SrBiO3 in P21/c, +1.5% shear strain between [100] and [010]
functional: GGA-PBEsol
calculated minimum direct band gap: 1.013 eV

tetragonal lutetium copper phosphide (LuCuP$_2$) in P4/nmm, no. 129
functional: HISS
density of states within about 0.2 eV of the Fermi energy: 0.161 states/eV per atom

cubic nickel nitride (Ni$_8$N) in Fm$\bar{3}$m, no. 225
functional: rMS-RPBEl
density of states within about 0.2 eV of the Fermi energy: 1.133 states/eV per atom
electron spin polarization in an energy window around E$_F$: -45.11 %
max. atomic spin moment m$_s$: 0.771 μB

W8Pt in I4/mmm
functional: BLYP
remark: doubtful: it includes the strain energy of another functional's geometry
E$_f$: 0.12 eV/atom

Ca2Al2O5 in Ima2
functional: GGA-PBEsol
remark: doubtful
directional harmonic mean hole mass ⟨1/m$_h$*⟩⁻¹: 1.281 m_0

monoclinic Sc$_6$PAs$_5$ in C2/m, no. 12
functional: BEEF-vdW
calculated band-gap energy: 0.00 eV

tetragonal ordered Cd$_{0.5}$Zn$_{0.5}$S in P$\bar{4}$m2, no. 115
functional: GW (G0W0 from PBE)
calculated band-gap energy: 2.37 eV

Pb4CdTe5 in Immm
functional: GGA-PBEsol
atomic volume: 32.2 Å^3/atom

trigonal La$_2$STeH$_2$ in P$\bar{3}$m1, no. 164
functional: evGW0@r²SCAN
calculated minimum direct band gap: 3.256 eV

cubic URb2Br6 in Fm-3m, +3% biaxial strain in the (001) plane
functional: v2-sregTM
remark: doubtful
density of states within about 0.2 eV of the Fermi energy: 1.026 states/eV per atom
electron spin polarization in an energy window around E$_F$: 100 %

trigonal calcium astatide in P$\bar{3}$m1, no. 164
functional: HSE06+D3
calculated band-gap energy: 3.91 eV

monoclinic Ga$_3$AlN$_3$As in Pm, no. 6
functional: r²SCAN
density of states within about 0.2 eV of the Fermi energy: 0.039 states/eV per atom

tetragonal cadmium cobalt oxide (CdCoO$_2$) in P4/mmm, no. 123
functional: vdW-DF2
bulk elastic modulus: 121 GPa

tetragonal strontium magnesium telluride (Sr$_4$MgTe$_5$) in I4/mmm, no. 139
functional: r²SCAN
calculated band-gap energy: 1.94 eV

trigonal NaCuBrI in P3m1, no. 156
functional: QSGW
calculated minimum direct band gap: 4.315 eV

V7Rh6 in R-3m
functional: GGA-PBEsol
E$_f$: -0.18 eV/atom

orthorhombic ScSeF in Pmmn, no. 59
functional: rev-vdW-DF2
atomic volume: 20.5 Å^3/atom

orthorhombic Ca-Mg-Co compound Ca$_2$MgCo$_2$ in Immm, no. 71, on the lattice of Ca2MgRh2
functional: LDA
density of states within about 0.2 eV of the Fermi energy: 1.103 states/eV per atom
electron spin polarization in an energy window around E$_F$: -63.51 %
max. atomic spin moment m$_s$: 0.728 μB

monoclinic MgBePbGeAs$_4$ in C2, no. 5, on the lattice of MgBeSnPbAs4
functional: SCAN
calculated minimum direct band gap: 0.164 eV

monoclinic Rb$_2$TeBr$_2$Cl$_2$I$_2$ in C2/m, no. 12
functional: GLLB-SC
remark: doubtful
CBM effective mass: 0.74 m_0

Al6AsP5 in Cm
functional: LAK
directional harmonic mean hole mass ⟨1/m$_h$*⟩⁻¹: 0.372 m_0

Sc2MnTeO8 in Cmmm, spins ferromagnetic
functional: LDA
max. atomic spin moment m$_s$: 2.679 μB
50th-percentile optical transition energy: 5.814 eV

tetragonal Ir-Cu compound IrCu$_8$ in I4/mmm, no. 139
functional: r²SCAN
density of states within about 0.2 eV of the Fermi energy: 0.423 states/eV per atom

tetragonal Ti-Co-Zn compound Ti$_8$CoZn$_3$ in P4/mmm, no. 123, +1.5% shear strain between [110] and [001]
functional: BEEF-vdW
calculated band-gap energy: 0.00 eV